Calculations on a Ce-on-Pb substitution in tetragonal O3PbTi with r²SCAN yield a net atomic charge of Ce from Bader analysis, defect charge state +2 of 2.45 e and a net atomic charge of Ce from Bader analysis, defect charge state +1 of 2.19 e.